{"compound": "Si(100)-(2×1):H with one H on each dimer atom", "system": "etch step (*Si)2(*SiH)SiF + HF(g) + H2O(g) → (*Si)2SiF2 + *SiH2 + H2O(g) (HF breaking the Si-Si dimer bond, with H2O as the proton's relay), surface unit cell of 1.18 nm²", "method": "r2SCAN+rVV10", "remark": "this method missed its lab check on barriers", "ΔE‡ relative to the adsorbed state [eV]": 1.01, "ΔE_TS (relative to the separated reactants) [eV]": 0.17, "reverse reaction barrier with the products still adsorbed [eV]": 2.00}
{"compound": "SiO2(101) surface (α-cristobalite) bearing 4.9 OH/nm² as single silanols", "system": "reaction O-SiH2(NEt2)* + NH3 → O-SiH2(NH2)* + HNEt2 (co-reactant's ligand exchange; following O-H* + SiH2(NEt2)2 → O-SiH2(NEt2)* + HNEt2; the grafted Si is bonded to one O of the surface), surface cell area 1.63 nm²", "method": "HSE06-D3(BJ)//r2SCAN+rVV10", "remark": "r2SCAN+rVV10 missed its lab check on barriers; a higher saddle may lie on the way; the saddle covers only part of the step", "transition-state energy relative to the adsorbed state [eV]": 0.64, "energy of the transition state above the separated reactants [eV]": 0.09, "reverse activation barrier measured from the adsorbed final state [eV]": 0.51, "overall energy barrier including desorption (largest rise from any state to a later one) [eV]": 0.64}